First-principles data

1. monoclinic BaHfAs2O8 (C2/m): DFT-PBEsol G_H 32.18 GPa, isotropic Young's modulus in the Voigt–Reuss–Hill (VRH) scheme 79.79 GPa, polycrystalline Poisson's ratio ν (Hill average) 0.240, aggregate compressional wave velocity V_P 4.251 km/s, polycrystalline transverse sound velocity 2.487 km/s, Θ_D (elastic) 327.2 K
2. tetragonal intermetallic VAu (P4/nmm): DFT-r2SCAN (remark: doubtful) G_H 64.18 GPa, isotropic Young's modulus in the Voigt–Reuss–Hill (VRH) scheme 171.7 GPa, elastic constant C11 224.1 GPa, elastic constant C12 153.6 GPa, elastic constant C13 155.0 GPa, elastic constant C33 211.6 GPa